First-principles data

As1 Ga3 N2 (R3), 4.5 GPa by r2SCAN -> relative volume change -3.404 %
Cs6 O1 Se2 (P3̄m1), 1 GPa by HSE06 -> relative volume change -5.552 %
Cu1 P1 S3 (P4₂/mnm), 1 GPa by HSE06 -> relative volume change -3.926 %
Bi3 In1 S6 (R3m), 0.5 GPa by r²SCAN+D3(BJ) -> relative volume change -1.451 %
C8 Nb3 Si5 (P3m1), 4 GPa by r2SCAN -> relative volume change -1.861 %
Co1 Fe1 Pt1 (P6₃/mmc), 1.5 GPa by PBEsol -> relative volume change -0.610 %
C7 Mo3 Si4 (R3m), 10 GPa by r2SCAN -> relative volume change -4.000 %
F3 N1 S1 (Pnma), 6 GPa by HSE06+D3 (remark: doubtful: two programs disagree under rev-vdW-DF2) -> relative volume change -22.83 %
CBr4 (I-42m), at 1 GPa by HSE06+D3 -> relative volume change -13.98 %
C₂₂H₄F₈O₂ (P1̄), 2 GPa by r²SCAN+D3(BJ) (remark: doubtful: two programs disagree under rVV10) -> relative volume change -9.048 %
Fe5 Pt3 (I4̄m2), 3 GPa by PBEsol -> relative volume change -1.493 %
Ga4 Mn1 Ni5 (P4/mmm), 10 GPa by r2SCAN -> relative volume change -5.108 %
SmCoSi (P4/nmm), at 9 GPa by PBEsol -> relative volume change -9.656 %
manganese dihydride (I4/mmm), 10 GPa by PBEsol (remark: not the ground state) -> relative volume change -11.47 %
La6InGa (P-6m2), at 3 GPa by r2SCAN -> relative volume change -6.410 %
C₅H₅NO (P4₁2₁2), 6 GPa by HSE06+D3 -> relative volume change -20.66 %
Co1 Fe3 Nb2 (P6₃/mmc), 12 GPa by PBEsol -> relative volume change -4.342 %
F1 H7 Lu8 O8 (R3m), 15 GPa by HSE06 -> relative volume change -9.232 %
Ga5Al3TeSe7 (P3m1), at 3 GPa by HSE06+D3 -> relative volume change -9.310 %
C2 Se1 Sn1 Ti4 (P6̄m2), 5 GPa by r2SCAN -> relative volume change -2.985 %
As1 Fe2 Ni9 (P4/mmm), 5 GPa by PBEsol -> relative volume change -2.180 %
Ga1 Hf2 O6 Rb1 (P4/mmm), 7.5 GPa by r2SCAN -> relative volume change -4.200 %
Mg3Hg5S8 (R3m), at 1 GPa by HSE06 -> relative volume change -1.660 %
Sn5Pb4Si3 (P3m1), at 2 GPa by r2SCAN -> relative volume change -4.152 %